{"compound": "intermetallic TaAl3", "space_group": "I4/mmm", "system": "(001) cleavage, D022 structure, cut between atomic planes 2.12 Å apart, with Al outermost on one side and Ta and Al on the other", "method": "DFT-r2SCAN", "traction (at a rigid opening of 0.15 Å) [GPa]": 14.7, "traction (at a rigid opening of 0.3 Å) [GPa]": 24.0, "traction (at a rigid opening of 0.45 Å) [GPa]": 29.0, "traction (at a rigid opening of 0.6 Å) [GPa]": 30.8, "traction (at a rigid opening of 0.65 Å) [GPa]": 31.0, "traction (at a rigid opening of 0.8 Å) [GPa]": 30.1}
{"compound": "F⁻-assisted aqueous reaction Si(OH)3-N(SiH3)2 + H2O (Si–N cleavage, silicon nitride cluster model)", "system": "reactants plus 3 explicit H2O, etchant conc. 1 M, direct non-adduct route", "method": "LC-ωPBE-D3(BJ)/SMD//B3LYP-D4", "remark": "this method missed its lab check; ωB97M-V's Si-N barriers are far below those from measured etch rates", "Gibbs energy barrier at 25 °C (largest rise from the reactants or any minimum reached first) [kJ/mol]": 98.2, "log10 of the Eyring rate per bond in s⁻¹ (25 °C, 1 mol/L of etchant)": -4.4}
{"compound": "polar o-phase (Pca21) Hf0.5Zr0.5O2 (111) film with 5 layers of metal ions and vacuum on both sides", "system": "P ∥ c, alternating Hf/Zr planes, unpassivated", "method": "LDA on r2SCAN+rVV10 geometries", "remark": "not checked against measurements; includes the effect of the field from its faces' net charge", "excess energy per surface area (mean of both faces, relative to the crystal) [J/m²]": 1.590, "energy relative to the bulk monoclinic (P21/c) phase [meV per cation]": 493.8}
{"compound": "aqueous Si-Ge scission with HF2⁻ as the etching species (Si(GeH3)2(OH)-GeH3 cluster for SiGe)", "system": "3 added explicit waters, c(etchant) = 1 mol/L, along the associative path", "method": "r2SCAN-D4/SMD//B3LYP-D4", "remark": "this method missed its lab check; a structure keeps a stray imaginary mode", "Gibbs energy of the second intermediate relative to the separated reactants (with the bond broken and a new group on the center, 25 °C) [kJ/mol]": 35.5}
{"compound": "reaction 1/2 [NiCl2]2(g) + 2 SiH2I2(g) → NiSi(s) + SiCl2(g) + 2 H2(g) + 2 I2(g)", "method": "ωB97M-V with measured sublimation enthalpies and rev-vdW-DF2's formation energy of the solid", "remark": "this method missed its lab check", "reaction enthalpy at 298 K [eV]": 1.05}
{"compound": "one Ni atom on free-standing pristine monolayer h-BN, at 6% biaxial tension", "method": "rev-vdW-DF2 on r2SCAN+rVV10 geometries", "remark": "not checked against measurements", "barrier to pass through the sheet from where it lands [eV]": 2.24}
{"compound": "aqueous [Au(C3H4N2)(OH)]", "system": "linear, singlet, ligand bound by 1 ring N, protonated at ring N; ligand, in any protonation state: imidazole", "method": "ωB97M-V/SMD//B3LYP-D4 with no outer waters", "HOMO energy [eV]": -9.331, "LUMO energy (may be a diffuse state) [eV]": 1.073, "continuum solvation energy [kJ/mol]": -92.9, "dipole moment [D]": 14.26}
{"compound": "gas-phase dissociation Bi(OtBu) → Bi + OtBu", "method": "r2SCAN-D4//ωB97X-D3(BJ)", "remark": "not checked against measurements", "bond dissociation energy at 0 K [eV]": 2.23}
{"compound": "bare NiAl(110) surface", "system": "Cl atom (bonded to Al and Ni of the surface) of reacted SiMe2Cl2 (split into C2H6ClSi (on Al and Ni) and Cl (on Al and Ni)), surface concentration Γ = 1.08 nm⁻²", "method": "RPBE ΔSCF on r2SCAN+rVV10 geometries", "remark": "not checked against measurements; other products may be lower", "core-level Cl 2p3/2 binding-energy shift (relative to Cl bonded to Si in gaseous SiMe2Cl2, after adding the adsorbate-free surface's work function) [eV]": -2.55}
{"compound": "a-Ga-Zn-O (cation ratio Ga:Zn = 1:1)", "system": "Ga atom (bonded to 5 O; 3.78 Å from the defect) at an O vacancy (charge +2; the missing O was bonded to 1 Ga and 3 Zn; nearest metals Ga at 2.5 Å, Zn at 2.6 Å, Zn at 2.7 Å, Zn at 2.8 Å and Ga at 3.6 Å)", "method": "LAK on r2SCAN geometries", "remark": "such values missed their lab check; a learned potential made the glass; includes a lasting rearrangement of the glass", "quadrupole coupling C_Q of ⁷¹Ga [MHz]": 13.1}
{"compound": "melt-quenched amorphous InGaZnO4 (quench rate 3 K/ps)", "system": "In atom (bonded to 5 O at 2.05 to 2.22 Å), melt-quench model no. 5, without defects", "method": "LAK on r2SCAN geometries", "remark": "such values missed their lab check, which had only other elements; a learned potential made the glass", "quadrupole coupling C_Q of ¹¹⁵In [MHz]": 404}
{"compound": "clean Si(100) surface with the p(2×2) buckled-dimer reconstruction", "system": "one impact of a neutral 25 eV Cl atom, at normal incidence, aiming point 0.1 Å from the highest Si atom, line of incidence 0.10 Å from surface Si and 1.82 Å from Si at a depth of 1.4 Å, substrate at 0 K, depths relative to the highest substrate atom, positive into the substrate", "method": "r2SCAN molecular dynamics", "remark": "one trajectory, not a mean", "kinetic energy of the slab (at 0.8 fs) [eV]": 0.00, "kinetic energy of the slab (at 6.1 fs) [eV]": 0.00, "kinetic energy of the slab (at 11.3 fs) [eV]": 0.02, "kinetic energy of the slab (at 16.4 fs) [eV]": 0.05, "kinetic energy of the slab (at 22.2 fs) [eV]": 7.28, "kinetic energy of the slab (at 23.3 fs) [eV]": 13.09}
{"compound": "AlN(10-10), with one NH2 on each top Al and one H on each top N, after adsorbing 8.6 HCl per nm²", "system": "0.93 nm² cell", "method": "r2SCAN+rVV10", "number of broken back bonds in the cell": 0.0}
{"compound": "methylated amorphous SiO2 (a model of SiOCH), with 2.8 Si-CH3 and 1.4 OH per nm²", "system": "reaction BuPO3H2 → O2P(OH)Bu* + H* (by O-H scission, opening one of the surface's Si-O bonds; BuPO3H2 = butylphosphonic acid), 1.45 nm² cell", "method": "ωB97M-V//r2SCAN+rVV10", "remark": "not checked against measurements; one patch of a glass that a learned potential made; the slab may have a lower form", "reaction energy (from the separated reactants to the adsorbed products) [eV]": -0.61}
{"compound": "intermetallic K3Au5Tl", "space_group": "Imma", "system": "after r2SCAN structural relaxation, unit cell with a < c < b", "method": "DFT-PBEsol", "ballistic conductance per area (across the (111) plane) [×10¹⁵ S/m²]": 0.206}
{"compound": "amorphous phase of In-Ga-Zn-O with 5:1:3 cation stoichiometry", "system": "O atom (bonded to 2 In and 2 Zn; 3.01 Å from the defect) at interstitial H (charge +1; as a hydroxyl; nearest metals Zn at 2.2 Å, Ga at 2.4 Å, In at 2.5 Å, In at 2.8 Å and In at 2.9 Å)", "method": "LAK on r2SCAN geometries", "remark": "such values missed their lab check; a learned potential made the glass", "quadrupole coupling C_Q of ¹⁷O [MHz]": 2.15}
{"compound": "gas-phase dissociation ZrCl4(NMe3)⁺ (in loosely held pieces) → ZrCl3(NMe3) + Cl⁺", "method": "ωB97M-V//ωB97X-D3(BJ)", "remark": "not checked against measurements", "dissociation energy at 0 K [eV]": 9.16}
{"compound": "gaseous Zr(SH)4", "system": "name: tetrakis(sulfanyl)zirconium", "method": "ωB97X-D3(BJ)", "zero-point energy [eV]": 0.964}
{"compound": "α-Ga2O3", "space_group": "R-3c", "system": "silicon atom occupying an oxygen lattice site (SiO)", "method": "DFT-r2SCAN", "remark": "may be far off, from a poor partition", "Bader charge of the Si atom (defect charge +6) [e]": 3.32, "Bader charge of the Si atom (defect charge +4) [e]": 2.93, "Bader charge of the Si atom (defect charge +2) [e]": 1.43, "Bader charge of the Si atom (defect charge 0) [e]": 0.95, "Bader charge of the Si atom (defect charge -2) [e]": 0.66}
{"compound": "monoclinic HfO2", "system": "nitrogen interstitial paired with a silicon atom occupying a hafnium lattice site (N_i–Si_Hf), charge +3, C1 symmetry, atom: the defect's Si, with 4 O and 1 N as neighbours", "method": "DFT-r2SCAN", "single-atom (Einstein) wavenumber (stiffest axis, with all other atoms held) [cm-1]": 626, "single-atom (Einstein) wavenumber (middle axis, with all other atoms held) [cm-1]": 525, "single-atom (Einstein) wavenumber (softest axis, with all other atoms held) [cm-1]": 497}
{"compound": "BCl3 adsorbed on amorphous Si2N2O with 1.7 NH2, 3.4 OH and 3.4 NH per nm²", "system": "coverage 0.85 per nm², intact", "method": "r2SCAN+rVV10", "remark": "one small patch, and a learned potential made the glass; the surface is metastable, as it has a lower form; a bond of the surface opens", "shortest bond from adsorbate B to surface O [Å]": 1.40, "shortest hydrogen bond (N-H···Cl, from the surface's H to the acceptor) [Å]": 2.11, "largest change in B-Cl bond length on adsorption [Å]": 0.210}
{"compound": "tetragonal (P42/nmc) Hf0.5Zr0.5O2 with Ba on 6.25% of the cation sites and compensating vacancies on 3.12% of the O sites", "system": "clamped to the polar phase's (111) plane at +2% biaxial strain, in its own lowest orientation, one quasi-random Hf15Zr15Ba2O62 cell", "method": "DFT (LDA)", "remark": "not checked against measurements; the tetragonal cell is distorted, and is tetragonal only on average", "mean optical permittivity": 5.25}
{"compound": "hydroxylated anatase TiO2(001) surface (4.7 terminal OH/nm²)", "method": "PBEsol ΔSCF on r2SCAN+rVV10 geometries", "remark": "the real surface's full reconstruction is left out", "core-level O 1s binding energy (interior line, about 5 Å deep, from the vacuum level, calibrated to one measured line) [eV]": 535.69}
{"compound": "a-Ga-Zn-O (cation ratio Ga:Zn = 5:1)", "system": "O atom (bonded to 3 Ga; 2.91 Å from the defect) at an O vacancy (charge 0; the missing O was bonded to 2 Ga and 1 Zn; nearest metals Ga at 1.6 Å, Ga at 1.8 Å, Zn at 2.5 Å, Ga at 3.0 Å and Ga at 3.3 Å)", "method": "LAK on r2SCAN geometries", "remark": "such values missed their lab check; a learned potential made the glass", "quadrupole coupling C_Q of ¹⁷O [MHz]": 4.71}
{"compound": "gaseous CoO(OH)", "system": "name: hydroxooxocobalt", "method": "ωB97M-V//ωB97X-D3(BJ)", "ground-state spin multiplicity": 5}
{"compound": "β-Si3N4(0001) with NH2 and NH coverages of 6.0 and 6.0 nm⁻²", "system": "band of the antisymmetric Si-N stretch of NH bonded to two Si (mixed with the bend of NH bonded to two Si; one mode per cell) at the reacting site before the step N-H* + MoF6 → N-MoF5* + HF, simulation cell of 1.5 nm²", "method": "DFT-PBEsol", "mean length of the stretching bonds [Å]": 1.719}
{"compound": "4H-SiC(0001), with one H on each top Si atom", "system": "reaction Si-H* + MoOCl4 → Si-MoOCl3* + HCl, 0.98 nm² cell", "method": "rev-vdW-DF2//r2SCAN+rVV10", "remark": "not checked against measurements; a structure isn't fully relaxed; on the hexagonally stacked one of this polytype's two terraces; the product isn't quite the equation's", "reaction energy (from the separated reactants to the adsorbed products) [eV]": 1.64}
{"compound": "W/F/W sandwich with bcc (110) leads and an F coverage of 7 atoms/nm²", "system": "lower layer first, close-packed rows parallel", "method": "DFT-r2SCAN", "remark": "an idealized interface", "net Bader charge per area of the F [e/nm²]": -5.3}
{"compound": "gas-phase dissociation Ta(OEt)2 → Ta(OEt) + OEt", "method": "ωB97M-V//ωB97X-D3(BJ)", "remark": "not checked against measurements; a ground state's spin is unsure; a structure keeps a stray imaginary mode", "bond dissociation energy at 0 K [eV]": 5.39}
{"compound": "substitution step from [MoO2(O2)(OH)]⁻ to [MoO(O2)2(OH)]⁻ in water (H2O2 consumed, H2O released)", "system": "ligand, in any protonation state: peroxide", "method": "DLPNO-CCSD(T)/CBS//B3LYP-D4 plus ωB97M-V/SMD solvation with no outer waters", "remark": "not checked against measurements, and ωB97M-V/SMD's mean absolute error on binding constants is 8.1 log units", "log10 of the equilibrium constant at 25 °C": 5.4}
{"compound": "(111) face of bare silver", "system": "ordered monolayer of the phosphonic acid C12H27O3P (R-PO(OH)2 → RPO3H* + ½ H2, R = dodecyl), 3.97 molecules per square nanometre, with 2 in the computational cell", "method": "BEEF-vdW on rev-vdW-DF2 geometries", "remark": "this kind of calculation missed its lab check; such changes were mostly too negative", "change in work function on coating [eV]": -0.40}
{"compound": "loss of one F atom from adsorbed RuF2 to the surface, forming RuF* and F*, on Al-terminated RuAl(100)", "method": "optB88-vdW//rev-vdW-DF2", "remark": "the same calculation in rev-vdW-DF2 missed its lab check; the barrier may be too low, as DFT didn't follow the whole path; an earlier saddle may be higher", "activation barrier from the adsorbed reactant [eV]": 0.17}